Boltzmann equation in r2SCAN predicts that orthorhombic RbCu2TaS4 (space group #40) has a mean κ_lat at T = 300 K obtained by solving the phonon Boltzmann equation with r2SCAN force constants of 0.72 W m-1 K-1, a 300 K lattice thermal conductivity (LTC) in the lowest-κ direction from r2SCAN Boltzmann transport calculations of 0.27 W m-1 K-1, a lattice thermal conductivity anisotropy ratio κ_max/κ_min at 300 K (BTE, r2SCAN) of 4.86, a mean fractional phonon linewidth at T = 300 K from r²SCAN Boltzmann transport calculations of 4.03 % and a relative coherence contribution to the lattice thermal conductivity at 300 K (BTE, r2SCAN) of 12.94 %.
Boltzmann equation in r2SCAN+rVV10 gives Mg3ZnSe4 (space group Pmn21) (temperature: 300) a mean κ_lat at T = 300 K obtained by solving the phonon Boltzmann equation with r2SCAN force constants of 11.62 W m-1 K-1, a 300 K lattice thermal conductivity (LTC) in the lowest-κ direction from r2SCAN Boltzmann transport calculations of 11.28 W m-1 K-1, a lattice thermal conductivity anisotropy ratio κ_max/κ_min at 300 K (BTE, r2SCAN) of 1.07, a mean fractional phonon linewidth at T = 300 K from r²SCAN Boltzmann transport calculations of 0.81 % and a relative coherence contribution to the lattice thermal conductivity at 300 K (BTE, r2SCAN) of 1.14 %.
Boltzmann equation in r2SCAN gives monoclinic SrLaTa2O3N3 (space group #8) (temperature: 300) a mean κ_lat at T = 300 K obtained by solving the phonon Boltzmann equation with r2SCAN force constants of 4.56 W m-1 K-1, a lattice thermal conductivity along the least conductive direction at 300 K (r2SCAN) of 3.66 W m-1 K-1, a lattice thermal conductivity anisotropy ratio κ_max/κ_min at 300 K (BTE, r2SCAN) of 1.38, a mean fractional phonon linewidth at T = 300 K from r²SCAN Boltzmann transport calculations of 2.76 % and a relative coherence contribution to the lattice thermal conductivity at 300 K (BTE, r2SCAN) of 11.09 %.
Boltzmann equation in r2SCAN predicts that cubic distrontium silicide (temperature: 300) has a mean κ_lat at T = 300 K obtained by solving the phonon Boltzmann equation with r2SCAN force constants of 6.89 W m-1 K-1, a 300 K lattice thermal conductivity (LTC) in the lowest-κ direction from r2SCAN Boltzmann transport calculations of 6.89 W m-1 K-1, a lattice thermal conductivity anisotropy ratio κ_max/κ_min at 300 K (BTE, r2SCAN) of 1.00, a mean fractional phonon linewidth at T = 300 K from r²SCAN Boltzmann transport calculations of 2.31 % and a relative coherence contribution to the lattice thermal conductivity at 300 K (BTE, r2SCAN) of 2.05 %.
Boltzmann equation in r2SCAN gives monoclinic LaMoO4 (space group #14) (temperature: 300) a mean κ_lat at T = 300 K obtained by solving the phonon Boltzmann equation with r2SCAN force constants of 3.45 W m-1 K-1, a lattice thermal conductivity along the least conductive direction at 300 K (r2SCAN) of 2.70 W m-1 K-1, a lattice thermal conductivity anisotropy ratio κ_max/κ_min at 300 K (BTE, r2SCAN) of 1.63, a mean fractional phonon linewidth at T = 300 K from r²SCAN Boltzmann transport calculations of 2.25 % and a relative coherence contribution to the lattice thermal conductivity at 300 K (BTE, r2SCAN) of 6.47 %.
Boltzmann equation in r2SCAN+rVV10 gives AgZnGaTe3 (space group I-42d) (temperature: 300) a mean κ_lat at T = 300 K obtained by solving the phonon Boltzmann equation with r2SCAN force constants of 2.49 W m-1 K-1, a minimum over directions of the lattice thermal conductivity (LTC) at 300 K using r²SCAN with a dispersion correction of 2.06 W m-1 K-1, a ratio of the largest to the smallest principal lattice thermal conductivity at 300 K in r2SCAN with van der Waals interactions of 1.31 and a mean fractional phonon linewidth ⟨Γ/ω⟩ at T = 300 K from vdW-corrected r²SCAN of 2.2 %.
Boltzmann equation in r2SCAN gives pyrochlore dysprosium stannate (temperature: 300) a mean κ_lat at T = 300 K obtained by solving the phonon Boltzmann equation with r2SCAN force constants of 3.41 W m-1 K-1, a lattice thermal conductivity along the least conductive direction at 300 K (r2SCAN) of 3.41 W m-1 K-1, a lattice thermal conductivity anisotropy ratio κ_max/κ_min at 300 K (BTE, r2SCAN) of 1.00, a mean fractional phonon linewidth at T = 300 K from r²SCAN Boltzmann transport calculations of 3.68 % and a relative coherence contribution to the lattice thermal conductivity at 300 K (BTE, r2SCAN) of 14.72 %.
Boltzmann equation in r2SCAN predicts that ZrGe2O6 (space group P42/mnm) (temperature: 300) has a mean κ_lat at T = 300 K obtained by solving the phonon Boltzmann equation with r2SCAN force constants of 9.66 W m-1 K-1, a lattice thermal conductivity along the least conductive direction at 300 K (r2SCAN) of 9.06 W m-1 K-1, a lattice thermal conductivity anisotropy ratio κ_max/κ_min at 300 K (BTE, r2SCAN) of 1.20, a mean fractional phonon linewidth at T = 300 K from r²SCAN Boltzmann transport calculations of 2.26 % and a relative coherence contribution to the lattice thermal conductivity at 300 K (BTE, r2SCAN) of 7.81 %.
Boltzmann equation in r2SCAN+rVV10 predicts that tetragonal MgCdSn2P4 (space group #82) (temperature: 300) has a mean κ_lat at T = 300 K obtained by solving the phonon Boltzmann equation with r2SCAN force constants of 14.51 W m-1 K-1, a 300 K lattice thermal conductivity (LTC) in the lowest-κ direction from r2SCAN Boltzmann transport calculations of 14.50 W m-1 K-1, a lattice thermal conductivity anisotropy ratio κ_max/κ_min at 300 K (BTE, r2SCAN) of 1.00, a mean fractional phonon linewidth at T = 300 K from r²SCAN Boltzmann transport calculations of 0.60 % and a relative coherence contribution to the lattice thermal conductivity at 300 K (BTE, r2SCAN) of 0.00 %.
Boltzmann equation in r2SCAN predicts that In2Se2S (space group P61) (temperature: 300) has a mean κ_lat at T = 300 K obtained by solving the phonon Boltzmann equation with r2SCAN force constants of 1.31 W m-1 K-1, a lattice thermal conductivity along the least conductive direction at 300 K (r2SCAN) of 1.27 W m-1 K-1, a maximum-to-minimum directional phonon thermal conductivity ratio at 300 K from the r²SCAN functional of 1.1, an average frequency-normalised phonon broadening at 300 K at the r2SCAN level of 3.1 % and a relative coherence contribution to the lattice thermal conductivity at 300 K (BTE, r2SCAN) of 12.33 %.
Boltzmann equation in r2SCAN+rVV10 predicts that tetragonal ordered Cd0.8Zn0.2Se (space group #82) (temperature: 300, grain: 50) has a mean κ_lat at T = 300 K obtained by solving the phonon Boltzmann equation with r2SCAN force constants of 4.61 W m-1 K-1, a 300 K lattice thermal conductivity (LTC) in the lowest-κ direction from r2SCAN Boltzmann transport calculations of 4.06 W m-1 K-1, a lattice thermal conductivity anisotropy ratio κ_max/κ_min at 300 K (BTE, r2SCAN) of 1.20, a mean fractional phonon linewidth at T = 300 K from r²SCAN Boltzmann transport calculations of 2.44 %, a relative coherence contribution to the lattice thermal conductivity at 300 K (BTE, r2SCAN) of 2.78 % and an isotropically averaged lattice contribution to the thermal conductivity at 300 K for a crystallite size of 50 nm (Boltzmann equation, r2SCAN functional) of 1.58 W m-1 K-1.
Boltzmann equation in r2SCAN gives orthorhombic Hg2ZnTe3 (space group #44) (temperature: 300, grain: 50) a mean κ_lat at T = 300 K obtained by solving the phonon Boltzmann equation with r2SCAN force constants of 0.92 W m-1 K-1, a 300 K lattice thermal conductivity (LTC) in the lowest-κ direction from r2SCAN Boltzmann transport calculations of 0.80 W m-1 K-1, a lattice thermal conductivity anisotropy ratio κ_max/κ_min at 300 K (BTE, r2SCAN) of 1.33, a mean fractional phonon linewidth at T = 300 K from r²SCAN Boltzmann transport calculations of 5.99 %, a relative coherence contribution to the lattice thermal conductivity at 300 K (BTE, r2SCAN) of 8.01 % and an isotropically averaged lattice contribution to the thermal conductivity for a crystallite size of 50 nm at 300 K (DFT, r2SCAN) of 0.5 W m-1 K-1.